Computed values

Task: estimate the r²SCAN result for a Zn atom (bonded to 4 O; 2.28 Å from the defect) at interstitial H (charge +1; as a hydroxyl; nearest metals Zn at 2.3 Å, Zn at 2.4 Å, Zn at 2.5 Å, Ga at 2.8 Å and Zn at 2.8 Å) in non-crystalline In–Ga–Zn oxide with [In]:[Ga]:[Zn] = 1:3:6 (remark: not checked against measurements; a learned potential made the glass; without the cell's charged background, about 0.2 eV higher per unit of positive charge; with the core hole its sign may differ).
Answer: initial-state chemical shift of the Zn 1s binding energy from its mean in the defect-free film 0.08 eV and Zn 1s BE shift (initial state only, same atom, defective minus pristine) 0.43 eV

Task: estimate the HSE06 on r2SCAN geometries result for an O atom (bonded to 1 In and 2 Ga; 2.84 Å from the defect) at an O vacancy (charge +2; the missing O was bonded to 2 In and 1 Ga; nearest metals Ga at 2.1 Å, In at 2.2 Å, In at 2.4 Å, Ga at 2.9 Å and Ga at 3.4 Å) in amorphous In-Ga oxide (In:Ga = 1:2) (remark: such values missed their lab check; a learned potential made the glass).
Answer: ¹⁷O quadrupole coupling constant (C_Q) 4.91 MHz

Q: What does HSE06 give for N substituting for P complexed with Be substituting for In in InP (ground-state structure at each charge state q)?
A: The relaxation volume in charge state +2 with the Fermi level at the valence band maximum is 16.4 Å³, the defect relaxation volume in charge state +2 at EF = E_CBM is 44.8 Å³, the minimum dE_f/dε over defect orientations for biaxial tensile strain in the (001) plane, q = +2, EF at the VBM is -97 meV/%, the maximum dE_f/dε over defect orientations for biaxial tensile strain in the (001) plane, q = +2, EF at the VBM is -4 meV/%, the strain derivative of the defect formation energy for uniaxial stress along [110] (tensile strain positive), charge state +2, EF at the VBM, minimum over defect orientations is -62 meV/% and the maximum strain derivative of the defect formation energy over orientations, uniaxial tension along [110], charge state +2, Fermi level at the VBM is 21 meV/%.

Q: What does PBEsol ΔSCF on HSE06 geometries give for an O atom (bonded to 2 Si at 1.64 Å with an angle of 138°; 2.5 Å from the defect's centre; 0.1 Å into the Si0.75Ge0.25 from the Si0.75Ge0.25/SiO2 interface at the channel's lower face) at interstitial H (charge 0; spin moment 1 μB; 1.4 Å into the amorphous SiO2 from the Si0.75Ge0.25/SiO2 interface at the channel's lower face) in a stack of HfO2/SiO2/Si0.75Ge0.25(001) (channel strained to Si) (remark: atoms' shifts narrowly missed their lab check; one small model of the interface; the alloy is an ordered stand-in; the mean of any spin-split line)?
A: The O 1s CLS vs. the same atom with the defect absent is -0.02 eV.

Q: What does PBEsol give for the band of the bend of OH bonded to two Al (the 3rd highest in wavenumber of 7 such; one mode per cell) at the reacting site before the step O-H* + (O)2MoF4* → (O)3MoF3* + HF (earlier: MoF6 binds at O-H and loses F as HF, then the grafted group loses F as HF to another O-H) on hydroxyl-covered (0001) face of alpha-Al2O3 with 15.3 bridged OH groups/nm² (1.4 nm² supercell) (remark: not checked against measurements)?
A: The per-cell infrared absorption intensity for light polarized normal to the surface is 22 km/mol.

Q: What does detailed balance with unit sticking on RPBE//rev-vdW-DF2 give for TiCl3 on Si/Ti-terminated Ti5Si3(0001) (remark: the same calculation in rev-vdW-DF2 missed its lab check on binding energies; the program warned about an electronic state)?
A: The log10(k_des/s⁻¹) at 200 °C is -12.5, the log10(k_des/s⁻¹) at 300 °C is -7.3 and the log10(k_des/s⁻¹) at 400 °C is -3.6.

Q: What does HSE06 ΔSCF give for an In atom (bonded to 5 O at 2.08 to 2.26 Å; 5.6 Å from the defect's centre; 1.1 Å into the amorphous InGaZnO4 from the interface) at an O vacancy with added H (charge +3; 0.4 Å into the amorphous InGaZnO4 from the interface) in a stack of bilayer of a-Al2O3 on top of a-InGaZnO4 (remark: atoms' shifts narrowly missed their lab check; one small model of the interface; includes a wider rearrangement of the stack; an unsure alignment; atoms move off their sites; the passivant doesn't stay bonded at the defect)?
A: The core-level shift (CLS) of In 3d from its mean binding energy inside the pristine (defect-free) amorphous InGaZnO4 is 0.69 eV.

Q: What does r2SCAN+rVV10 on rescaled rev-vdW-DF2 geometries give for inward diffusion of S at the Si/Ti-terminated TiSi(210) surface (axes b < c < a, 1.0 S atoms/nm², from its most stable site on the surface to that up to 2.15 Å deep) (remark: not checked against measurements; the saddle leads to a state with a displaced host atom)?
A: The ZPE-uncorrected overall barrier is 4.21 eV.